{"compound": "NaAgBaFeV2O8", "space_group": "P3m1", "system": "(0001) biaxial strain, ε_∥ = +2%, ε_⊥ = 0", "method": "HSE06", "average nearest-neighbor distance [Å]": 1.892}